Calculated properties

## TaTiRu2, (110) thin film, about 9 Å thick, with cobalt in place of the outermost ruthenium
PBE results
electron work function: 4.2 eV

## Li3GaAl2O6(100) surface in #12, slab thickness = 4.3 Å
LDA results
ionization potential: 4.9 eV